DFT results

A Zn atom (neighbours O at 1.90, 1.92, 2.01 and 2.08 Å; nearest metal Ga at 3.01 Å; 2.35 Å from the defect) at an O vacancy (charge +2; the missing O was bonded to 2 In, 1 Ga and 1 Zn; nearest metals In at 2.3 Å, Zn at 2.3 Å, In at 2.9 Å, Ga at 2.9 Å and Ga at 3.4 Å) in non-crystalline In–Ga–Zn oxide with [In]:[Ga]:[Zn] = 2:3:1 was studied in HSE06 ΔSCF on r2SCAN geometries (remark: not checked against measurements; a learned potential made the glass; without the cell's charged background, about 0.2 eV higher per unit of positive charge), where its ΔBE(Zn 2p) relative to the Zn mean in the defect-free film equals 0.01 eV.

the reaction CH3CHCHC* → CH2CHCHC* + H* on Mo/Si-terminated tetragonal MoSi2(110) was studied in rev-vdW-DF2, where its breaking C-H bond distance at the TS equals 1.63 Å, its absolute value of the transition-state imaginary frequency, frozen slab equals 846 cm-1, its net adsorbate charge at the transition state from Bader analysis equals -2.11 e and its ZPVE correction to the forward barrier height equals -0.16 eV.

Within r2SCAN with HSE06 band edges, Re(Y) in yttrium aluminum garnet (YAG) (remark: a charge may not be stable; the carriers may be the host's own) is found to have an upper limit of the stable charge-state range of 4 e.

Within r2SCAN ΔSCF on HSE06 geometries, an O atom (bonded to 3 Al at 1.78 to 1.87 Å; 2.9 Å from the defect's centre; 2.3 Å into the amorphous Al2O3 from the interface) at a Ga dangling bond (backed by two As and one O) with added OH (charge 0; 0.2 Å into the amorphous Al2O3 from the interface) in a stack of Al2O3/cation-terminated In0.5Ga0.5As(001) (remark: atoms' shifts narrowly missed their lab check; one small model of the interface; the alloy is an ordered stand-in) is found to have an O 1s CLS vs. the same atom with the defect absent of 0.16 eV.

Within RPBE//r2SCAN+rVV10, the ligand transfer O* + SOF2 → O-SOF* + F*, which hands F to a top In atom (originally bonded to 5 O) on clean (111) surface of bixbyite In2O3 (surface area of 1.78 nm² per cell) (remark: not checked against measurements; a ligand has nearly transferred in the adsorbed state) is found to have a ΔE_ads before reaction (negative if bound) of 0.24 eV.

Within r2SCAN ΔSCF on r2SCAN+rVV10 geometries, an O atom (bonded to C, and to Zr of the surface; one of 2 alike) of intact adsorbed CO2 on pristine monoclinic ZrO2(-111) (0.75 nm⁻² coverage) (remark: its lab check passed, but had no case like this) is found to have an O 1s binding energy (referenced to the vacuum level of the adsorbate-free surface, calibrated to one measured line) of 536.45 eV, a XPS chemical shift of O 1s from the substrate component of 1.30 eV, an initial-state term of ΔEB(O 1s) relative to the substrate line of 0.15 eV and a final-state contribution to the O 1s core-level shift relative to the substrate peak of 1.15 eV.

Within ωB97M-V//ωB97X-D3(BJ), the gas-phase dissociation Fe(C6H6)(C4H6) → Fe(C6H6) + 1,3-C4H6 (ligand: butadiene) (remark: not checked against measurements; the double hybrid and the other functionals disagree; spin-contaminated) is found to have a bond dissociation energy at 0 K of 2.10 eV.

Within HSE06 on r2SCAN geometries, the Al knock-on in aluminum antimonide (space group F-43m) (E_recoil = 7.57 eV, single run, T = 0 K, N = 144 atoms, CN = 4 (Sb), PKA direction [0.34 0.92 -1], 49° off the PKA→Sb bond vector, impact parameter b = 1.1 Å to Al 4.2 Å ahead) (remark: not checked against measurements) is found to have a stored energy of the relaxed damage of 4.93 eV.

Within PBEsol ΔSCF on r2SCAN geometries, the V(O)–Ca(Hf) pair in monoclinic hafnia (charge 0, on the O site with 3 Hf at 2.04 to 2.14 Å, atom: Hf with 6 O at 2.02 to 2.15 Å, 2.3 Å from the defect) (remark: such values missed their lab check, which had only other elements; the frozen core may make Hf's shifts 10 to 20% too large) is found to have a Hf 4f BE shift vs. pristine crystal of 0.26 eV.

(Nd, Al) co-substituted perovskite BaTiO3 (3 Nd on Ba sites and 3 Al on Ti sites per 8 formula units) (single SQS, zero stress, space group P1) was studied in DD-PBE0 on r2SCAN+rVV10 geometries (remark: not checked against measurements; 4f levels left out), where its calculated energy band gap equals 3.35 eV.

nitrogen on the oxygen site with added hydrogen near the interface of a-Al2O3 on a-InGa3Zn2O8 (within non-crystalline InGa3Zn2O8, 0.2 Å from interface no. 1) was studied in HISS (remark: one site in one model; a metastable level in HSE06; the passivant doesn't stay bonded at the defect; includes a wider rearrangement of the stack; an unsure charge correction; the same calculation in HSE06 missed its lab check), where its E(+5/+4) − EV, with EV of amorphous InGa3Zn2O8 equals 2.00 eV.

Within PBEsol, interstitial Ag (Ag(i)) diffusion in argutite (germania) (path: the lowest for long-range travel along one line, charge +2) (remark: the supercell may bias an open shell's anisotropy; not checked against measurements) is found to have a slope of migration energy vs. tensile biaxial strain in the (001) plane of 2 meV/% and a slope of the hopping barrier versus tensile strain for uniaxial loading along [100] of 1 meV/%.

Within LAK on r2SCAN geometries, hexagonal wurtzite-phase CdS, space group P6₃mc (No. 186), with In on 6.25% of the Cd sites (1.2×10^21 cm^-3) (neutral dopant repeated periodically, cell clamped at the dopant-free r2SCAN+rVV10 lattice, SO coupling ignored) (remark: not checked against measurements; one dopant per cell can't show mixed charge states) is found to have a number of conduction-band electrons per donor of 1.

Ti substituting for Al at the coincidence interface of RuAl(110) with N-terminated TiN(111) (substituting on the most compressed Al site, one solute atom per 1.64 nm², matched at 13:21 surface cells, rotated by 11.3°, TiN strained by 1.7% and -1.2%) was studied in r²SCAN (remark: not checked against measurements; an idealized interface, with no sites tried inside the TiN), where its E_seg vs. substitutional solute in bulk RuAl (E_seg < 0: segregation favored) equals -0.76 eV.

The C(N)–B(N) pair in h-boron nitride (at the measured lattice, charge 0, spin 1/2, about C1 symmetry, nucleus: N with 3 B at 1.47 to 1.48 Å, 2.76 Å from the atom with the most spin) was studied in r2SCAN on HSE06 geometries (remark: the sign means little, as η is near 1), where its CQ(¹⁴N) equals -0.41 MHz.

A Ga atom (bonded to 4 O; 3.40 Å from the defect) at an O vacancy (charge 0; the missing O was bonded to 2 In and 2 Zn; nearest metals Zn at 1.8 Å, In at 1.9 Å, Zn at 2.1 Å, In at 2.4 Å and Ga at 3.4 Å) in amorphous In-Ga-Zn oxide (In:Ga:Zn = 4:2:3) was studied in r²SCAN (remark: such values missed their lab check; a learned potential made the glass), where its ⁷¹Ga C_Q equals 15.1 MHz and its quadrupole asymmetry parameter η equals 0.17.